Calculated properties

Crystal	Symmetry	Theory	Valence-band separation Ev1 − Ev2 [eV]
cubic Ag3PSe4	P-43n	r2SCAN meta-GGA	0.00
SrIn2As2O7	R32	r2SCAN meta-GGA	0.08